Computed values

- Ti5Al2N3 (space group R-3m, #166), zirconium at the titanium position (site 2 of 3), on 1 of 20 sublattice sites: DFT (PBEsol) energy of substitution 0.5 eV
- PtPd5GeSi2 (space group Amm2, #38), copper at the palladium position (site 3 of 3), on 1 of 20 sublattice sites: r2SCAN meta-GGA energy of substitution 0.8 eV
- Cu3AsS4 (space group P-43m, #215), palladium at the arsenic position, on 1 of 4 sublattice sites: optB88-vdW (remark: doubtful: it includes the strain energy of another functional's geometry) energy of substitution 0.1 eV
- Ba2Nb5O9 (space group P4/mmm, #123), scandium at the niobium position (5-fold site), on 1 of 10 sublattice sites: HSE06 hybrid DFT energy of substitution -2.0 eV
- KSe (space group P-62m, #189), calcium at the potassium position (site 1 of 2), on 1 of 18 sublattice sites: DFT (PBEsol) (remark: doubtful) energy of substitution -1.7 eV
- EuLaI4 (space group C2/c, #15), titanium at the europium position, on 1 of 4 sublattice sites: DFT (PBEsol) energy of substitution 3.7 eV
- CsRbSn2O3 (space group R-3m, #166), phosphorus at the oxygen position, on 1 of 12 sublattice sites: r²SCAN+D3(BJ) (remark: doubtful: it includes the strain energy of another functional's geometry) energy of substitution 5.0 eV
- Ir2Si (space group Pnma), Pt substituting for Ir (site 1 of 2), 1 in 16: HSE06 hybrid DFT (remark: doubtful: it includes the strain energy of another functional's geometry) energy of substitution 0.1 eV